| compound | symmetry | system | functional | remark | result | measured |
|---|---|---|---|---|---|---|
| FeNi$_3$ | - | slab cut parallel to the (111) plane, ca. 8 Å thick | PBE | - | total magnetic moment per atom 1.21 μ_B/atom | - |
| BGaAlP$_3$(010) surface | Imm2 | 3.6-Å-thick slab | PBE+D3 | - | ionization potential (IP) 5.18 eV | - |
| Al$_3$NiRu | I4mm | neutral antisite Ru on the Ni sublattice (Ru$_{Ni}$), 25-atom supercell, elemental reference states | PBE | doubtful: it includes the strain energy of another functional's geometry | defect formation energy -0.18 eV | - |
| TaNbW2S8 | Imm2 | neutral S vacancy (site 2 of 4), 24-atom cell | PBE+D3(BJ) | - | density of states within about 0.4 eV of the Fermi energy 0.250 states/eV per atom | - |
| MoTi(100) surface | Cmmm | 6.3-Å-thick slab | optB86b-vdW | - | electron work function 3.87 eV | - |
| PtHg2GaPb2 | R-3m | Zn substituting for Ga, 1 in 4 | r2SCAN | doubtful: it includes the strain energy of another functional's geometry | substitution energy -0.02 eV | - |
| In3As2Sb | Imm2 | (100) surface, 8.9 Å film | PBE | - | avg. NN distance r$_{NN}$ 2.697 Å; film thickness (nucleus to nucleus) 7.600 Å; minimum atomic pair distance r$_{min}$ 2.657 Å | - |
| ordered In$_{0.5}$Ga$_{0.5}$N(11$\bar{2}$0) surface | P3m1 | 5.0-Å-thick slab | LDA | - | EA 4.96 eV | - |
| TaMoN2 | P-3m1 | (10-10) surface, 5.0 Å film | PBEsol | - | γ$_{surf}$ 2.20 J/m^2 | - |
| SnSi$_2$CGe$_2$(100) surface | Imm2 | 7.7-Å-thick slab | PBE | - | γ$_{surf}$ 1.05 J/m^2 | - |
| beta-gallia | C2/m | - | PBE+D3 | - | calculated minimum direct energy gap 2.314 eV | smallest direct gap = 4.76 eV (β, monoclinic) |
| sodium nitrite(010) surface | Imm2 | 13.5-Å-thick slab | MS2 | doubtful: it includes the strain energy of another functional's geometry | γ$_{surf}$ 0.40 J/m^2 | - |